Within PBEsol, orthorhombic Fe5GaSn2 (Cmmm, no. 65) (remark: doubtful: the cell and its end members may not have kept one structure) is found to have an energy of mixing from Fe5Ga3 and Fe5Sn3 in the Cmmm structure of 10.24 meV/atom.